- Ni6AlP2Se4 (R3m): r²SCAN+rVV10 atomic volume 15.4 Å^3/atom
- intermetallic W3In (Cmcm, no. 63): DFT (r2SCAN) atomic volume 18.6 Å^3/atom
- Zn4PF5 (P21, no. 4): r²SCAN+rVV10 atomic volume 13.8 Å^3/atom
- CuZr2N3 (copper zirconium nitride) (R-3m, no. 166): DFT (r2SCAN) atomic volume 13.2 Å^3/atom
- FeTcO3 (iron technetium oxide) (Cc, no. 9): r²SCAN+U atomic volume 10.8 Å^3/atom
- intermetallic Sc3Ag (Imma, no. 74): DFT (r2SCAN) atomic volume 22.3 Å^3/atom
- LaCu3O2(CO3) (R3m): r²SCAN+rVV10 atomic volume 15.9 Å^3/atom
- Sr2TiSiO6 (P212121, no. 19): DFT (r2SCAN) atomic volume 14.2 Å^3/atom
- Hf6CrMn3Ga2N2 (Imma, no. 74): DFT (r2SCAN) atomic volume 15.4 Å^3/atom
- CuPI5 (P-1, no. 2): r²SCAN+rVV10 atomic volume 36.4 Å^3/atom
- Ba2SrNb2As4 (barium strontium niobium arsenide) (C2/m, no. 12): DFT (r2SCAN) atomic volume 28.9 Å^3/atom
- intermetallic ZrSn2 (Cmcm, no. 63): DFT (r2SCAN) atomic volume 23.1 Å^3/atom
- Rh2SbTe6 (R-3): r²SCAN+rVV10 atomic volume 26.2 Å^3/atom
- NbMoMn3P5 (niobium molybdenum manganese phosphide) (P-6m2, no. 187): r²SCAN+rVV10 atomic volume 14.1 Å^3/atom
- Lu2Zn2O5 (lutetium zinc oxide) (Pc, no. 7): DFT (r2SCAN) atomic volume 13.0 Å^3/atom
- Mg2Sc2O5 (P-3): DFT (r2SCAN) atomic volume 10.8 Å^3/atom